Simulation summary

NASICON-type NaTi2(AsO4)3, neutral O vacancy, O-rich regime
functional: r2SCAN
formation energy: 2.28 eV

hafnium(III) nitride (P63/mmc)
functional: revTPSS
magnetic moment per atom: 0.00 μB per atom

Ni2BiS (P-6m2)
functional: r2SCAN
remark: the magnetic order is undecided
max. atomic moment: 0.21 μB
net magnetization: 0.08 T
absolute spin polarisation at the Fermi level: 21 %
E(lowest non-FM order) − E(FM): 2 meV per magnetic atom

dicobalt trioxide (R-3c), spin-paired calculation
functional: r2SCAN
theoretical density: 6.54 g/cm^3
cohesive energy: 4.92 eV per atom
experiment: Co2O3 (phase not stated): density = 5.18 g/cm³ (given as specific gravity)